DFT results

r2SCAN+rVV10 gives the reaction [C2H5S]* + HfCp(NMe2)3 → NMe2* + [C2H5S]Hf(C5H5)(NMe2)2 (HfCp(NMe2)3 = (cyclopentadienyl)tris(dimethylamido)hafnium) at a full inhibitor layer of ethanethiol (bound by EtSH → C2H5S* + ½ H2; 6.1 per nm²) on clean (110) surface of tungsten (A = 1.48 nm² per cell) (remark: not checked against measurements; from a constrained structure, not a true saddle) a transition-state energy referenced to the reactants at infinite separation of 5.70 eV and a barrier height measured from the adsorbed state of 6.21 eV.

LAK gives Sr7Au3 [P63mc] (r2SCAN structure) an average Fermi velocity of 2.80 ×10⁵ m/s.

DFT-r2SCAN gives hydrogen interstitial (H_i) in a-In-Ga-Zn-O with In:Ga:Zn = 5:1:3 (168-atom model no. 1) (remark: a learned potential made the glass; not checked against measurements; the RPA puts such levels lower in energy) a level depth EC − ε(+1/-1) with each charge at its own most stable site (charge -1 limited to the hydride form) of -1.02 eV and a (+1/-1) charge transition level below the conduction band minimum, between the most stable site of each charge state of -1.02 eV.

HSE06 at r2SCAN's lattice gives an interstitial H atom paired with P substituting for Si in quartz (SiO2) [P3221, No. 154] (charge 0, C1 symmetry, local vibrational mode: the 2nd highest of 6, a bend or wag of H across its bond to P) an ω_harm of 1421 cm-1.

DFT-r2SCAN predicts that an O atom (bonded to 2 In, 1 Ga and 1 Zn; 3.86 Å from the defect) at interstitial H (charge -1; as a hydroxyl; nearest metals Zn at 2.2 Å, In at 2.6 Å, Ga at 2.6 Å, In at 2.7 Å and In at 2.8 Å) in amorphous InGaZnO4 (cooled at 3 K/ps) (remark: not checked against measurements; a learned potential made the glass; metals trap two of the electrons, and in HSE06 such forms are almost never as stable as charge +1; includes a lasting rearrangement of the glass; without the cell's charged background, about 0.2 eV higher per unit of positive charge; with the core hole its sign may differ) has a ΔEB(O 1s, initial state) with respect to the pristine-film O average of 0.22 eV and an initial-state O 1s core-level binding energy shift relative to the same atom in the defect-free structure of 0.04 eV.

r2SCAN+rVV10//rev-vdW-DF2 predicts that the bond scission of adsorbed CH2CHC(O)CHCCHC that gives CHCHC(O)CHCCHC* and H* on ruthenium (0001) (remark: not checked against measurements) has a reaction energy relative to isolated adsorbed species, without coadsorbate interactions of -0.30 eV.

ωB97X-D3(BJ) gives gaseous MoCp2Me⁺ (triplet, cation of: bis(cyclopentadienyl)(methyl)molybdenum) (remark: a ground state's spin is unsure) a zero-point energy of 5.692 eV.

ωB97M-V without VV10//ωB97X-D3(BJ) predicts that gaseous RhCp(thf) (name: (cyclopentadienyl)(tetrahydrofuran)rhodium) (remark: not checked against measurements) has a mean electronic polarisability at zero frequency of 20.5 Å^3.

r2SCAN with spin–orbit coupling predicts that L12 Rh3Ta (remark: not checked against measurements) has a resistivity–mean free path product, constant-λ approximation of 10.1 ×10⁻¹⁶ Ω m².

DFT-r2SCAN predicts that NiZrSb [Pnma, No. 62] (lattice constants ordered as b < a < c) has a lattice parameter a of 6.761 angstrom, a unit-cell parameter b of 4.150 angstrom and a unit-cell edge length c of 7.614 angstrom.

r2SCAN+rVV10 gives one H2O molecule in SiOₓ (amorphous, x = 1.5, cell formula Si44O66) (in the ring of 7 Si and 6 O forming one cell's limiting constriction, whose centre lies 1.92 Å from the nearest atom of the undistorted network, shortest contact 1.60 Å for H···O) (remark: not checked against measurements; the glass is a bond-switching model) a gas permeation barrier, taken as the maximum insertion energy along the easiest path through the glass with respect to the free gas of 0.21 eV, a diffusion barrier (highest point on the lowest-barrier path through the glass, relative to the lowest-energy site) of 0.86 eV and a change in the permeation barrier due to zero-point motion of 0.13 eV.

rev-vdW-DF2 predicts that CH2CHCCH(a) → CH2CHCC(a) + H(a) on IrAl(110)-Al/Ir (remark: not checked against measurements) has a reaction energy relative to isolated adsorbed species, without coadsorbate interactions of 0.57 eV.